{"compound": "Al3 Ta1", "space_group": "I4/mmm", "system": "D0₂₂ type, tensile loading along [001] superimposed on 2 GPa hydrostatic tension held fixed, remaining stresses relaxed, stress and strain referred to the hydrostatically stretched state", "method": "r2SCAN meta-GGA", "remark": "past the first instability in r2SCAN", "Cauchy stress at 15% tensile strain [GPa]": 27.4, "Cauchy stress at 17.5% tensile strain [GPa]": 29.2, "Cauchy stress at 20% tensile strain [GPa]": 30.4, "Cauchy stress at 22.5% tensile strain [GPa]": 30.9, "Cauchy stress at 25% tensile strain [GPa]": 31.0, "Cauchy stress at 27.5% tensile strain [GPa]": 30.6}
{"compound": "Ru1 Si1", "space_group": "Pm-3m", "system": "one-dimensional strain normal to (100), laterally clamped", "method": "r2SCAN meta-GGA", "remark": "run without spin, though a magnetic state lies lower at the highest stress; past the first instability in r2SCAN", "Cauchy stress at 30% tensile strain [GPa]": 46.6, "Cauchy stress at 33% tensile strain [GPa]": 47.4, "Cauchy stress at 36% tensile strain [GPa]": 48.1, "Cauchy stress at 39% tensile strain [GPa]": 48.5, "Cauchy stress at 42% tensile strain [GPa]": 48.6, "Cauchy stress at 45% tensile strain [GPa]": 48.3}
{"compound": "Si", "space_group": "Fd-3m", "system": "ordered alloy formed by replacing 1 out of every 16 Si atoms with N, Si15N (R3m), uncharged cell, stretched in the [111] direction with all other strains free to relax", "method": "r2SCAN meta-GGA", "remark": "run without spin, though a magnetic state lies lower at the highest stress; the cell distorts with no load, and only one orientation of that was followed", "Cauchy stress at 1% tensile strain [GPa]": 1.53, "Cauchy stress at 2.5% tensile strain [GPa]": 3.75, "Cauchy stress at 5% tensile strain [GPa]": 7.28, "Cauchy stress at 7.5% tensile strain [GPa]": 10.5, "Cauchy stress at 10% tensile strain [GPa]": 13.3, "Cauchy stress at 12.5% tensile strain [GPa]": 15.6}
{"compound": "S2 W1", "space_group": "P6_3/mmc", "system": "2H, tensile loading ∥ [0001], uniaxial stress state", "method": "optB88-vdW", "Cauchy stress at 11% tensile strain [GPa]": 1.87, "Cauchy stress at 12.5% tensile strain [GPa]": 1.85, "Cauchy stress at 15% tensile strain [GPa]": 1.80}